We ran r2SCAN on iridium in an interstitial position in baddeleyite-type HfO2 (overall spin moment 0 μB when the defect charge is +3, 1 μB when it is +2) (remark: a lower electronic state was found; from an extrapolated curve; such barriers missed their lab check, and real ones can be far lower) and found that its classical electron capture barrier at charge +3 from the configuration coordinate diagram is 0.20 eV.
When the gas-phase dissociative ionization e⁻ + SiEtCl → SiCl⁺ + C2H5 + 2 e⁻ is calculated with r2SCAN-D4//ωB97X-D3(BJ) (remark: not checked against measurements), the 0 K thermochemical threshold energy is 10.16 eV.
We ran HISS on a Si dangling bond (backed by three Si, a model of the Pb1 centre) near the interface of SiO2/Si(001) (0.6 Å into the Si from interface 2, total charge 0, reaction: Si• + H2 → Si-H + H) (remark: one path at one site in one model; the same calculation in HSE06 missed its lab check) and found that its forward reaction barrier is 1.02 eV.
We ran r2SCAN on the vacancy–silicon complex (V_O–Si_Ga) in InGaZnO4 (indium gallium zinc oxide) (space group No. 10) (cation-ordered structure, O site coordinated by 1 Ga + 3 In (mean distance 2.15 Å), total magnetic moment 0 μB for q = +3 and 1 μB for q = +2) (remark: one charge is never the lowest (negative U); the pair isn't bound at some charges; such barriers missed their lab check, and real ones can be far lower) and found that its classical activation energy for hole capture at charge +2, from the CC diagram is 0.18 eV.
We ran r2SCAN+rVV10 on the reaction Si-H* + GaMe3 → Si-GaMe2* + CH4 (ligand exchange on a hydrogen-ended surface) on Si(111) slab whose topmost Si atoms each carry one H (calculated in a cell of 1.15 square nanometers) and found that its zero-point energy correction to the activation barrier from the adsorbed state is 0.01 eV, its zero-point energy of the transition state relative to that of the isolated reactants is 0.03 eV, its vibrational zero-point contribution to the adsorption energy ΔE_ads in the pre-reaction complex is 0.02 eV and its change in zero-point energy from isolated reactants to isolated products is 0.08 eV.
When a free pair of neutral oxygen and mercury atoms (pair energy minus the sum of the isolated-atom energies, lowest state found) is calculated with scalar-relativistic MP2 (remark: not checked against measurements), the V(r = 0.5 Å) is 990.5 eV, the V(r = 0.6 Å) is 545.3 eV, the V(r = 0.7 Å) is 311.8 eV, the V(r = 0.8 Å) is 184.8 eV, the V(r = 0.9 Å) is 111.9 eV and the V(r = 1 Å) is 67.97 eV.
We ran RPBE on rescaled rev-vdW-DF2 geometries on Ti in place of one Rh atom 4.3 Å below the Rh(111) surface (remark: the same calculation in rev-vdW-DF2 missed its lab check on pure metals) and found that its substitutional formation energy E_form (Ti supplied by solid titanium, Rh removed to solid rhodium) is -2.32 eV.
We ran PBEsol + defect scattering theory on a nickel-for-silicon substitution in CoSi (cobalt silicide) (space group No. 198) (remark: not checked against measurements; only the initial slope, as a whole at.% may add far less; may not be converged with the cell's size; it's magnetic in only some functionals) and found that its dilute-limit defect resistivity per at.% is 386 μΩ cm per at.%.
When W(NtBu)2(NMe2)2 adsorbed on bare Ru(0001) (non-dissociative adsorption, θ = 0.63 nm⁻²) is calculated with r2SCAN+rVV10 (remark: this method missed its lab check; partly dissociated, with a bond stretched by over 18%; at best metastable, as a reacted form is lower in r2SCAN+rVV10), the adsorption energy (negative if bound) is -4.06 eV.
When ZnO (P63mc) with Hf on 2.08% of the Zn sites (8.8×10²⁰ cm⁻³) (periodic array of neutral dopants, at the undoped r2SCAN lattice, no spin-orbit coupling) is calculated with LAK on r2SCAN geometries (remark: not checked against measurements), the number of free electrons per dopant atom is 2.
We ran rev-vdW-DF2//r2SCAN+rVV10 on the reaction CF3C2H4SH → C3H4F3S* + H* (by S-H scission, opening one of the surface's Si-O bonds) on a-SiO2 with an OH site density of 4.1 sites/nm² (cell footprint 1.45 nm²) (remark: r2SCAN+rVV10 missed its lab check on barriers; a lower path may exist; one patch of a glass that a learned potential made; the slab has a lower form) and found that its transition-state energy relative to the adsorbed state is 1.50 eV and its E_TS − E(separated reactants) is 0.81 eV.
We ran transition-state theory on HSE06-D3(BJ)//r2SCAN+rVV10 on the reaction C3H7Cl2OSi* + H* → C3H8Cl2OSi at a full inhibitor layer of trichloro(propyl)silane (bound by Si(nPr)Cl3 + H* → SiC3H7Cl2* + HCl; 2.7 per nm²) on a-Al2O3 with an OH site density of 7.2 sites/nm² (cell footprint 1.11 nm²) (remark: r2SCAN+rVV10 missed its lab check on layers' densities and losses; one patch of a glass that a learned potential made; the slab has a lower form) and found that its k_B T² d ln k_fwd/dT at 250 °C is 0.69 eV, its log10 of the first-order rate constant of the forward reaction in s⁻¹ at 250 °C is 5.8, its log10(k_rev/s⁻¹) at 250 °C is 12.8, its Arrhenius-form activation energy for release of the gaseous product from the surface at 250 °C is 1.08 eV and its log10 of the desorption rate constant of the gaseous product in s⁻¹ at 250 °C is 8.1.
We ran HSE06 on r2SCAN geometries on a Zn atom (bonded to 4 O at 1.89 to 2.06 Å) in amorphous indium gallium zinc oxide with an atomic ratio of In:Ga:Zn = 4:1:1 (no defects, quench #3) (remark: such values missed their lab check; a learned potential made the glass) and found that its ⁶⁷Zn C_Q is -23.4 MHz.
When the gas-phase reaction CdCl2 → CdCl + Cl is calculated with a collision-limit estimate on ωB97M-V//PBE0-D3(BJ) (remark: not checked against measurements), the upper bound on log10(k∞/s⁻¹) at 200 °C is -25.8, the upper bound on log10(k∞/s⁻¹) at 300 °C is -18.3 and the upper bound on log10(k∞/s⁻¹) at 400 °C is -13.1.
When a single Ti adatom on Mo(100) is calculated with transition-state theory on PBEsol (remark: the same calculation in r2SCAN+rVV10 missed its lab check on barriers), the per-path rate constant for hopping in the lowest-barrier direction at 25 °C is 0.32 s⁻¹, the per-path rate constant for hopping in the lowest-barrier direction at 100 °C is 140 s⁻¹, the per-path rate constant for hopping in the lowest-barrier direction at 250 °C is 150000 s⁻¹ and the per-path rate constant for hopping in the lowest-barrier direction at 400 °C is 7.1e+06 s⁻¹.
We ran B2GP-PLYP-D3(BJ)//ωB97X-D3(BJ) on the gas-phase dissociative electron attachment e⁻ + Si(iBu)Cl3 → Si(iBu)Cl2 + Cl⁻ (remark: not checked against measurements) and found that its 0 K thermochemical threshold energy is 1.19 eV.